| formula | space group | system | method | result |
|---|---|---|---|---|
| intermetallic La4Zn2Al | R-3m | - | r2SCAN meta-GGA | ρ 5.848 g/cc; mean nearest-neighbour distance 3.162 Å; lattice constant a 5.254 Å; cell length c 25.42 Å; first-shell ⟨d⟩ at the La site 3.363 Å |
| CaCoRh4P2 | Immm | - | DFT (PBEsol) | ρ 8.262 g/cc; mean nearest-neighbour distance 2.333 Å; lattice constant a 3.748 Å; cell parameter along the b axis 6.701 Å; cell length c 9.164 Å; average Ca-site bond length (24 nearest neighbors) 3.372 Å |
| CdSnAsP | Ama2 | C2 order with 58% unlike pairs | r2SCAN meta-GGA | ρ 5.209 g/cc; mean nearest-neighbour distance 2.570 Å; lattice constant a 8.390 Å; cell parameter along the b axis 8.392 Å; cell length c 12.21 Å |
| intermetallic Pd2AgCu3 | I4/mmm | ordered I4/mmm structure with 56% unlike-atom pairs | r2SCAN meta-GGA | ρ 10.44 g/cc; mean nearest-neighbour distance 2.587 Å; lattice constant a 4.246 Å; cell length c 18.04 Å |
| Ag6PO5Br | F-43m | - | DFT (PBEsol) | ρ 6.719 g/cc; mean nearest-neighbour distance 2.067 Å; lattice constant a 9.392 Å; average Ag-site bond length (3 nearest neighbors) 2.270 Å |
| Cs4In4As3P | P1 | - | HSE06 hybrid DFT | ρ 4.876 g/cc; mean nearest-neighbour distance 2.962 Å; lattice constant a 6.165 Å; cell parameter along the b axis 8.768 Å; cell length c 9.540 Å; average Cs-site bond length (4 nearest neighbors) 3.590 Å |
| intermetallic Y2Zn2Cd | P4/mbm | - | r2SCAN meta-GGA | ρ 6.181 g/cc; mean nearest-neighbour distance 2.807 Å; lattice constant a 7.386 Å; cell length c 4.147 Å; average Cd-site bond length (4 nearest neighbors) 2.927 Å |
| C7H3F2Sb | P2_1/m | - | r2SCAN+D3(BJ) | ρ 2.416 g/cc; mean nearest-neighbour distance 1.292 Å; lattice constant a 3.371 Å; cell parameter along the b axis 7.544 Å; cell length c 13.37 Å; cell angle beta (conventional cell) 93.74 degrees |
| MnFeIr2Co2In2 | I222 | - | r2SCAN meta-GGA | ρ 11.98 g/cc; mean nearest-neighbour distance 2.621 Å; lattice constant a 6.149 Å; cell parameter along the b axis 6.182 Å; cell length c 12.29 Å |
| strontium calcium telluride Sr4CaTe5 | R-3m | - | r2SCAN meta-GGA | ρ 4.651 g/cc; mean nearest-neighbour distance 3.313 Å; lattice constant a 4.700 Å; cell length c 57.59 Å; average Sr-site bond length (6 nearest neighbors) 3.345 Å |
| lead magnesium selenide PbMgSe2 | Cm | - | r2SCAN meta-GGA | ρ 6.471 g/cc; mean nearest-neighbour distance 2.828 Å; lattice constant a 14.32 Å; cell parameter along the b axis 8.280 Å; cell length c 7.145 Å; cell angle beta (conventional cell) 109.3 degrees |
| ZrSi5CGe5 | P3m1 | - | r2SCAN meta-GGA | ρ 4.212 g/cc; mean nearest-neighbour distance 2.283 Å; lattice constant a 3.670 Å; cell length c 20.51 Å; average Zr-site bond length (4 nearest neighbors) 2.853 Å |
| intermetallic IrCo2PdGa4 | C2 | - | r2SCAN meta-GGA | ρ 10.93 g/cc; mean nearest-neighbour distance 2.559 Å; lattice constant a 7.300 Å; cell parameter along the b axis 12.63 Å; cell length c 7.296 Å; cell angle beta (conventional cell) 109.6 degrees |
| Zr3CN2 | P6_3/mmc | - | r2SCAN meta-GGA | ρ 6.994 g/cc; mean nearest-neighbour distance 2.299 Å; lattice constant a 3.219 Å; cell length c 16.60 Å |
| barium tin oxide Ba6SnO8 | Fm-3m | +1.5% equibiaxial strain in (001) | HSE06 hybrid DFT | ρ 5.621 g/cc; mean nearest-neighbour distance 2.441 Å; shortest Sn–neighbor distance in the first coordination shell 2.149 Å; longest Sn bond length in the first coordination shell 2.165 Å; strain along the (001) plane normal -1.072 % |
| GaAlNSb | P2/m | - | r2SCAN meta-GGA | ρ 4.456 g/cc; mean nearest-neighbour distance 2.021 Å; lattice constant a 6.443 Å; cell parameter along the b axis 3.159 Å; cell length c 8.618 Å; cell angle beta (conventional cell) 99.04 degrees |